{"formula": "CdB2TiO6", "sg": "R-3, rhombohedral", "xc": "PBEsol", "bulk modulus [GPa]": 150}
{"formula": "HgCaI2", "sg": "R-3m, rhombohedral", "xc": "rev-vdW-DF2", "bulk modulus [GPa]": 9}